1. Ir₃FeLa₂P₄ in P-4m2, No. 115: r2SCAN DOS at EF 0.47 per eV per atom